Formula & Case & Functional & Remark & Result \\
\hline
a-SiO$_2$ with an OH site density of 4.1 sites/nm² & reaction O-H* + TiCl4 → O-TiCl3* + HCl at a full inhibitor layer of bis(dimethylamino)dimethylsilane (bound by SiMe2(NMe2)2 + H* → SiC4H12N* + C2H7N; 2.1 per nm²), supercell area 1.45 nm², p$_{gas}$ = 10 Pa & transition-state theory on optB88-vdW//r²SCAN+rVV10 & not checked against measurements; one patch of a glass that a learned potential made; the slab has a lower form; with estimated vibrations & Arrhenius activation energy referenced to the adsorbed state at 250 °C 0.53 eV; log10 of the rate constant from the adsorbed state in s⁻¹ at 250 °C 8.0; log10 of the backward rate constant (s⁻¹) at 250 °C 10.5; log10 γ (γ = reaction probability per collision) at 250 °C -3.5 \\
the aqueous cleavage of the Ge-Si bond of GeH(SiH3)F-SiH3 (a cluster model of SiGe) by F⁻ & 3 further explicit waters, etchant at 1 mol/L, an alternative to the lowest path found, direct path with no adduct & ωB97M-V/SMD//B3LYP-D4 & this method missed its lab check; rough, as a constrained structure stands in for a saddle; ωB97M-V's barriers for Ge and SiGe are far above those from measured etch rates & largest free energy barrier at 25 °C measured from the reactants or any preceding minimum 143.3 kJ/mol \\
aqueous cleavage of the In-N bond of [In(OH)3-NH2]⁻ (a cluster model of InN in an alkali) by F⁻ & 3 additional explicit water molecules, 1 M etchant, pathway in which the metal first binds the incoming group & LC-ωPBE-D3(BJ)/SMD//B3LYP-D4 & this method missed its lab check; continuum solvation is poor at so high a charge; the metal has fewer neighbors than in many solids, so may react far more easily than its film; the metal may hold too few waters; ωB97M-V's barriers on metals are below measured ones & largest free energy barrier at 25 °C measured from the reactants or any preceding minimum 28.4 kJ/mol; per-bond log10 TST rate (rate in s⁻¹) for 1 M etchant at T = 25 °C 7.8 \\
a free-standing (100) film of 6 cation layers cut from monoclinic (P21/c) HfO2 & with 2 H2O taken up on each face per 27 Å² cell & r²SCAN on r²SCAN+rVV10 geometries & not checked against measurements & ΔE vs. bulk m-phase (P21/c) and free H$_2$O at 0 K -34.6 meV per cation \\